compound & space group & system & method & remark & WF [eV] \\
\hline
Pt$_{2}$Si & I4/mmm, No. 139 & free-standing (001) nanofilm (thickness 0.4 nm), atomic layers: 3, termination: Si on both faces & RPBE on rescaled r²SCAN geometries & this method missed its lab check on elements' work functions & 4.95 \\